Sn4Ge11Si (space group P3m1) was studied in BEEF-vdW, where its density of states within about 0.4 eV of the Fermi level equals 0.150 states/eV per atom. Vac_Sr⁰ in Sr2MgRhO6 (space group I4/m) (30-atom cell) was studied in vdW-DF-C09 (remark: not the ground state), where its density of states within about 0.4 eV of the Fermi level equals 0.754 states/eV per atom. Co_Ni (next to 3 Ge) in La2Ni2GeSi (space group P-6m2) (1 in 8) was studied in BLYP, where its density of states within about 0.4 eV of the Fermi level equals 0.929 states/eV per atom. Within HISS, Mo_V in A15 V3Sn (16.7% Mo) is found to have a density of states within about 0.4 eV of the Fermi level of 0.557 states/eV per atom. Within r²SCAN+rVV10, MgCdPt4Ga2 (space group Cmmm) is found to have a density of states within about 0.4 eV of the Fermi level of 0.255 states/eV per atom. Vac_Mg⁰ (next to 6 In and 2 Mg) in Ca3Mg3In8 (space group C2/m) (28-atom cell) was studied in GAM, where its density of states within about 0.4 eV of the Fermi level equals 0.419 states/eV per atom. Within r²SCAN, Vac_N⁰ (site 1 of 2) in Sc2N (space group R-3m) (24-atom cell) is found to have a density of states within about 0.4 eV of the Fermi level of 0.867 states/eV per atom. Within r²SCAN, Vac_Ge⁰ in CaIr2Ge2 (space group I4/mmm) (25-atom cell) is found to have a density of states within about 0.4 eV of the Fermi level of 0.404 states/eV per atom. Within HSE, Va_Ta⁰ (next to 1 Hf, 3 Ta and 12 V) in HfTa3V8 (space group P3m1) (36-atom cell) is found to have a density of states within about 0.4 eV of the Fermi level of 0.803 states/eV per atom. Pt_In in InTe (space group Fm-3m) (1 in 16) was studied in r²SCAN, where its density of states within about 0.4 eV of the Fermi level equals 0.410 states/eV per atom. Within r²SCAN, Si_Fe in tetrataenite (NiFe) (1 in 16) is found to have a density of states within about 0.4 eV of the Fermi level of 0.590 states/eV per atom, a spin polarisation near the Fermi level of -49.23 %, a net spin moment of the cell of 52.95 μB and a largest spin moment on one atom of 2.963 μB. Within AM05, Vac_Ni⁰ in NiAuIn4 (space group P4/mmm) (24-atom cell) is found to have a density of states within about 0.4 eV of the Fermi level of 0.417 states/eV per atom. Mo substituting for W (next to 8 Nb) in TaNb3W4 (space group Pmmm) (12.5% Mo) was studied in GGA-PBEsol, where its density of states within about 0.4 eV of the Fermi level equals 0.673 states/eV per atom. Cu4Al3 (space group R-3) was studied in PBEsol+D3(BJ), where its density of states within about 0.4 eV of the Fermi level equals 0.190 states/eV per atom. Within GGA-PBEsol, Cd_Zn (6-fold site) in NiZn2O4 (space group Imma) (1 in 8) is found to have a density of states within about 0.4 eV of the Fermi level of 0.398 states/eV per atom, a spin polarisation near the Fermi level of 5.21 %, a net spin moment of the cell of 0.466 μB and a largest spin moment on one atom of 0.081 μB. Within HSE06+D3(BJ), Hf5S3Se5Te2 (space group P3m1) is found to have a density of states within about 0.4 eV of the Fermi level of 0.161 states/eV per atom. B substituting for C (site 4 of 4) in Hf5Ta2C7 (space group C2/m) (1 in 21) was studied in GGA-PBEsol, where its density of states within about 0.4 eV of the Fermi level equals 0.232 states/eV per atom. Within HSE, Ga_Sn⁰ in Ti6GaSn2 (space group P31m) (27-atom cell) is found to have a density of states within about 0.4 eV of the Fermi level of 0.630 states/eV per atom. Within r²SCAN, Pd_Al in Cu2Sb-type MnAlGe (1 in 8) is found to have a density of states within about 0.4 eV of the Fermi level of 0.421 states/eV per atom, a spin polarisation near the Fermi level of 4.16 %, a net spin moment of the cell of 19.23 μB and a largest spin moment on one atom of 2.701 μB. Within HSE, Co_Rh (site 2 of 2) in Rh4CuAl5 (space group P4/mmm) (1 in 16) is found to have a density of states within about 0.4 eV of the Fermi level of 0.176 states/eV per atom. Within GGA-PBEsol, a neutral Y-on-Rh antisite (site 2 of 3) in Y4Rh3Bi8 (space group P-4m2) (30-atom cell) is found to have a density of states within about 0.4 eV of the Fermi level of 0.612 states/eV per atom. Pb_Ag (10-fold site) in LaAg9Zn3 (space group P-1) (1 in 18) was studied in N12, where its density of states within about 0.4 eV of the Fermi level equals 0.413 states/eV per atom. Within r²SCAN, Mo_Mn in Mn2CoNi9 (space group P4/mmm) (1 in 8) is found to have a density of states within about 0.4 eV of the Fermi level of 0.758 states/eV per atom, a spin polarisation near the Fermi level of -46.40 %, a net spin moment of the cell of 58.24 μB and a largest spin moment on one atom of 3.712 μB. Within GGA-PBEsol, Ba5Bi3O (space group Fmmm) is found to have a density of states within about 0.4 eV of the Fermi level of 0.269 states/eV per atom.